MS2 predicts that ZrWO4 (space group Cmmm) (remark: doubtful: it includes the strain energy of another functional's geometry) has a formation energy per atom of -2.55 eV atom⁻¹.